{"formula": "CrAu5", "sg": "Cmmm", "case": "-1.2% uniaxial strain along [010]", "xc": "PBEsol", "longest Au–neighbour distance in the first coordination sphere [angstrom]": 2.939, "mean transverse normal strain [%]": 0.561}
{"formula": "delta-AuSn", "sg": "P63/mmc", "case": "-2% biaxial strain in the (0001) plane", "xc": "r²SCAN", "remark": "doubtful", "longest Au–neighbour distance in the first coordination sphere [angstrom]": 2.847}
{"formula": "BaSr5Au4Zn4As8", "sg": "C2/m", "case": "at 0.5 GPa", "xc": "r²SCAN", "longest Au–neighbour distance in the first coordination sphere [angstrom]": 2.565, "ΔV/V [%]": -0.843}
{"formula": "YAu2Zn5", "sg": "Immm", "xc": "r²SCAN", "longest Au–neighbour distance in the first coordination sphere [angstrom]": 2.689}
{"formula": "RbZnAuTe2", "sg": "Cmme", "case": "-1.2% biaxial strain in the (010) plane", "xc": "HSE06", "longest Au–neighbour distance in the first coordination sphere [angstrom]": 2.590, "lattice strain perpendicular to the (010) planes [%]": 1.001}
{"formula": "Ag5Au2", "sg": "C2/m", "case": "+2% biaxial strain in the (100) plane", "xc": "r²SCAN", "longest Au–neighbour distance in the first coordination sphere [angstrom]": 3.009, "lattice strain perpendicular to the (100) planes [%]": -2.477}
{"formula": "Co2Au3In2Bi", "sg": "Pmm2", "case": "at 8 GPa", "xc": "PBEsol", "longest Au–neighbour distance in the first coordination sphere [angstrom]": 3.330, "ΔV/V [%]": -7.553}
{"formula": "La2Pd2Au3", "sg": "C2/m", "case": "+1.5% biaxial strain in the (010) plane", "xc": "r²SCAN", "longest Au–neighbour distance in the first coordination sphere [angstrom]": 3.323, "lattice strain perpendicular to the (010) planes [%]": -1.927}
{"formula": "Au6In5", "sg": "C2/m", "case": "-1.5% uniaxial strain along [100]", "xc": "r²SCAN", "longest Au–neighbour distance in the first coordination sphere [angstrom]": 3.654, "mean transverse normal strain [%]": 0.676}
{"formula": "Au4InSb3", "sg": "Cmmm", "xc": "r²SCAN", "longest Au–neighbour distance in the first coordination sphere [angstrom]": 2.854}
{"formula": "Au2GeSe3", "sg": "Cmc2_1", "case": "-0.75% biaxial strain in the (100) plane", "xc": "r2SCAN+D3(BJ)", "longest Au–neighbour distance in the first coordination sphere [angstrom]": 2.441, "lattice strain perpendicular to the (100) planes [%]": 1.338}
{"formula": "RhAuCu4", "sg": "Pmmm", "case": "+3% biaxial strain in the (001) plane", "xc": "r²SCAN", "longest Au–neighbour distance in the first coordination sphere [angstrom]": 2.846, "lattice strain perpendicular to the (001) planes [%]": -3.815}
{"formula": "Au8InSn2", "sg": "C2/m", "case": "-2.25% biaxial strain in the (001) plane", "xc": "PBEsol", "longest Au–neighbour distance in the first coordination sphere [angstrom]": 3.429, "lattice strain perpendicular to the (001) planes [%]": 4.874}
{"formula": "AuCl3", "sg": "P2_1/c", "case": "+2% biaxial strain in the (001) plane", "xc": "r2SCAN+D3(BJ)", "longest Au–neighbour distance in the first coordination sphere [angstrom]": 2.356, "lattice strain perpendicular to the (001) planes [%]": -2.140}
{"formula": "HfTi3Co2Au2", "sg": "Cm", "case": "at 5 GPa", "xc": "r²SCAN", "longest Au–neighbour distance in the first coordination sphere [angstrom]": 2.828, "ΔV/V [%]": -3.099}
{"formula": "Au2In2Sb", "sg": "P-3m1", "case": "+2% biaxial strain in the (0001) plane", "xc": "r²SCAN", "remark": "doubtful", "longest Au–neighbour distance in the first coordination sphere [angstrom]": 3.012}
{"formula": "AuPTe", "sg": "Cm", "case": "+1.2% uniaxial strain along [010]", "xc": "PBEsol", "longest Au–neighbour distance in the first coordination sphere [angstrom]": 3.120, "mean transverse normal strain [%]": -0.464}
{"formula": "SmAuGe", "sg": "Cmc2_1", "case": "-3% biaxial strain in the (0001) plane", "xc": "PBEsol", "longest Au–neighbour distance in the first coordination sphere [angstrom]": 2.505, "lattice strain perpendicular to the (0001) planes [%]": 5.587}